Calculated properties

With PBEsol + non-self-consistent spin-orbit coupling on rescaled r2SCAN geometries, we obtain for a free-standing 1.16 nm thick (100) film of Ir (space group Fm-3m) (6 atomic layers, 300 K, current along [011]) (remark: not checked against measurements) a ballistic conductance per unit width at E − EF = -0.2 eV of 22.5 G₀/nm, a ballistic conductance per unit width at E − EF = -0.1 eV of 21.8 G₀/nm, a ballistic conductance per unit width at E − EF = +0.1 eV of 21.8 G₀/nm and a ballistic conductance per unit width at E − EF = +0.2 eV of 21.6 G₀/nm.